Task: estimate the DFT (PBEsol) result for a neutral Ru vacancy (next to 6 Al and 3 U) in hexagonal URuAl in P-62m (27-atom cell).
Answer: density of states within about 0.4 eV of the Fermi level 1.886 states/eV per atom, spin polarisation near the Fermi level 44.93 %, net spin moment of the cell 12.5 μB and largest spin moment on one atom 1.294 μB

Task: estimate the DFT-LDA result for S substituting for P in PuP in Fm-3m (1 in 16).
Answer: density of states within about 0.4 eV of the Fermi level 2.923 states/eV per atom, spin polarisation near the Fermi level 91.67 %, net spin moment of the cell 77.98 μB and largest spin moment on one atom 4.468 μB

Q: What does r²SCAN+SOC give for trigonal CaLaPd2As2 in P-3m1?
A: The density of states within about 0.4 eV of the Fermi level is 0.316 states/eV per atom.

Q: What does r2SCAN meta-GGA give for a neutral Se vacancy in SrLaTeSe in R3m (28-atom cell)?
A: The density of states within about 0.4 eV of the Fermi level is 0.508 states/eV per atom.

Q: What does r2SCAN meta-GGA give for trigonal Hf2ZrSe2Te4 in P3m1?
A: The density of states within about 0.4 eV of the Fermi level is 0.164 states/eV per atom.

Task: estimate the DFT (PBEsol) result for monoclinic HfSnS2Te2 in Cm.
Answer: density of states within about 0.4 eV of the Fermi level 0.323 states/eV per atom

Q: What does N12 give for a neutral Mg vacancy (11-fold site) in hexagonal SrMg6Zn4 in P-6m2 (33-atom cell)?
A: The density of states within about 0.4 eV of the Fermi level is 0.413 states/eV per atom.

Q: What does vdW-DF2 give for Zn substituting for Ga in Sc2RhGa3 in P63/mmc (1 in 18) (remark: doubtful: the average over energy may be far from the value at the Fermi level itself, and can even change the other way)?
A: The density of states within about 0.4 eV of the Fermi level is 0.663 states/eV per atom.

Task: estimate the AM05 result for orthorhombic SnSb3 in Pmm2 (remark: doubtful: the cell may not be fully relaxed).
Answer: density of states within about 0.4 eV of the Fermi level 0.488 states/eV per atom

Task: estimate the HSE06 hybrid DFT result for Ta3Si2 in P4/mbm.
Answer: density of states within about 0.4 eV of the Fermi level 0.422 states/eV per atom

Q: What does HSE06 hybrid DFT give for a neutral Ni vacancy (9-fold site) in hexagonal CeNiZn in P-62m (27-atom cell)?
A: The density of states within about 0.4 eV of the Fermi level is 0.837 states/eV per atom.

Task: estimate the rMS-RPBEl result for As on the Ge site (site 6 of 8) in monoclinic SnGe2 in Cm (1 in 24).
Answer: density of states within about 0.4 eV of the Fermi level 0.177 states/eV per atom